compound & space group & theory & remark & formation energy from the elements [eV per atom] \\
\hline
MgLuYAl & F$\bar{4}$3m & DFT-LDA & - & -0.28 \\
Cd2Zn3O5 & Cm & BEEF-vdW & - & -1.30 \\
YScZr & I4mm & DFT (PBEsol) & - & 0.07 \\
MgTaPt$_6$ & Cmmm & DFT-LDA & - & -0.61 \\
Ga$_2$Al$_2$PN$_3$ & Pmm2 & PET-MAD-S 1.6 (machine-learned potential) & - & -0.85 \\
VZn$_3$Ga$_3$ & R$\bar{3}$m & PET-MAD-S 1.6 (machine-learned potential) & - & -0.13 \\
CuIr$_2$ & P$\bar{3}$m1 & PET-OMat-S (machine-learned potential) & - & 0.06 \\
Ca$_2$Zn$_3$O$_5$ & R3m & MACE-MPA-0 (machine-learned potential) & - & -2.03 \\
Sn5GeSe6 & C2/m & PET-MAD-S 1.6 (machine-learned potential) & - & -0.36 \\
ordered Sc$_{0.5}$Al$_{0.5}$N & R3m & DFT-LDA & doubtful: it includes the strain energy of another functional's geometry & -1.79 \\
CsNa$_2$CuO$_2$ & I4/mmm & RPA@r²SCAN & - & -1.28 \\
Sr$_2$O$_5$I & C2 & DFT (PBEsol) & - & -1.79 \\
Cs$_4$H$_3$F & I4/mmm & SevenNet-0 (machine-learned potential) & - & -0.77 \\
Ga$_2$NP & P$\bar{4}$m2 & HSE06 hybrid DFT & - & -0.32 \\
ordered TlCd$_{0.5}$Zn$_{0.5}$F$_3$ & P4/mmm & optB88-vdW & - & -2.41 \\
BaLaCu$_2$Bi$_2$ & P$\bar{3}$m1 & WC & doubtful: it includes the strain energy of another functional's geometry & -0.59 \\